Calculated properties

compound, space group, case, theory, remark, result
NbWSSe3, "Pmm2, orthorhombic", "neutral antisite W on the S sublattice, simulation box of 24 atoms", r²SCAN+rVV10, "doubtful: the cells may differ in a second way, such as a distortion that only some of them made, so their differences needn't come from the stated change", average DOS within approximately ±0.4 eV of the Fermi level 0.342 states/eV per atom
Ti4TeS3, "P-6m2, hexagonal", "W replacing Ti (3-fold site), x_W = 6.25%", DFT (r2SCAN), -, average DOS within approximately ±0.4 eV of the Fermi level 0.697 states/eV per atom
VRu2Fe, Fm-3m, "Ta substituting for V, 1 in 8", DFT (PBEsol), -, average DOS within approximately ±0.4 eV of the Fermi level 0.940 states/eV per atom; net spin magnetic moment per cell 33.61 μB; maximum local spin moment 2.940 μB
PtSSe, "C2/m, monoclinic", "neutral vacancy on the S sublattice, simulation box of 36 atoms", GFN1-xTB (tight binding), -, average DOS within approximately ±0.4 eV of the Fermi level 0.341 states/eV per atom
Hf2Ti6CN7, "I4/mmm, tetragonal", -, DFT (PBE), -, average DOS within approximately ±0.4 eV of the Fermi level 0.375 states/eV per atom
TaSiC2, "P3m1, trigonal", "neutral H interstitial, simulation box of 36 atoms", DFT (PBEsol), -, average DOS within approximately ±0.4 eV of the Fermi level 0.293 states/eV per atom
Si5Ge3Sn2, "R3m, rhombohedral", "Sb replacing Sn (next to 4 Si), x_Sb = 25%", DFT (r2SCAN), -, average DOS within approximately ±0.4 eV of the Fermi level 0.206 states/eV per atom
Li4AgInSn2, "R-3m, rhombohedral", "Hg replacing Ag, substituted fraction x = 1/4", DFT (PBE), -, average DOS within approximately ±0.4 eV of the Fermi level 0.269 states/eV per atom
SrCuNiAs2, "I-4m2, tetragonal", "Ge replacing As, substituted fraction x = 1/10", PBE+rVV10L, -, average DOS within approximately ±0.4 eV of the Fermi level 0.390 states/eV per atom
Si3C, "P-4m2, tetragonal", "P replacing C, substituted fraction x = 1/8", DFT (r2SCAN), -, average DOS within approximately ±0.4 eV of the Fermi level 0.087 states/eV per atom
CaF2-type PtAl2, -, "Sn replacing Al, substituted fraction x = 1/16", DFT (PBEsol), -, average DOS within approximately ±0.4 eV of the Fermi level 0.382 states/eV per atom
SrAg2, Imma, "Zr substituting for Sr, 1 in 8", DFT (PBEsol), -, average DOS within approximately ±0.4 eV of the Fermi level 0.556 states/eV per atom
LuThAl6, "P-6m2, hexagonal", -, DFT-LDA, -, average DOS within approximately ±0.4 eV of the Fermi level 0.342 states/eV per atom
famatinite Cu3SbS4, I-42m, -, DFT (PBE), -, average DOS within approximately ±0.4 eV of the Fermi level 0.371 states/eV per atom
delafossite PtCoO2, -, "neutral antisite Pt on the Co sublattice, simulation box of 28 atoms", DFT (PBE), doubtful, average DOS within approximately ±0.4 eV of the Fermi level 0.310 states/eV per atom
B20 NiSi, "P2_13, cubic", -, DFT-LDA, -, average DOS within approximately ±0.4 eV of the Fermi level 0.350 states/eV per atom
ThCr4Al8, "I4/mmm, tetragonal", "Co replacing Cr, x_Co = 25%", DFT (PBEsol), -, average DOS within approximately ±0.4 eV of the Fermi level 0.708 states/eV per atom; spin polarisation near the Fermi level -7.21 %; net spin magnetic moment per cell 4.341 μB; maximum local spin moment 2.087 μB
HfTiGe2Si2, C2, -, revPBE, -, average DOS within approximately ±0.4 eV of the Fermi level 0.337 states/eV per atom
Li2CdSiGe2, "R3m, rhombohedral", "neutral antisite Ge on the Si sublattice, simulation box of 24 atoms", RPBE, -, average DOS within approximately ±0.4 eV of the Fermi level 0.222 states/eV per atom
Ni2Al5, "P6_3/mmc, hexagonal", "Pt replacing Ni (9-fold site), substituted fraction x = 1/8", DFT (PBEsol), -, average DOS within approximately ±0.4 eV of the Fermi level 0.341 states/eV per atom
IrTe2, C2/m, "Al substituting for Ir, under +0.75% of biaxial strain in the (11-20) plane, 25% Al", r²SCAN+rVV10, -, average DOS within approximately ±0.4 eV of the Fermi level 0.483 states/eV per atom
Pd3Ga7, Im-3m, -, DFT (PBEsol), -, average DOS within approximately ±0.4 eV of the Fermi level 0.246 states/eV per atom
NbWS2Se2, -, "neutral Se vacancy (next to 2 Nb and 1 W) in a sheet, 36-atom cell", GFN1-xTB (tight binding), -, average DOS within approximately ±0.4 eV of the Fermi level 0.513 states/eV per atom
C15 ZrNi2, -, -, LAK, -, average DOS within approximately ±0.4 eV of the Fermi level 0.866 states/eV per atom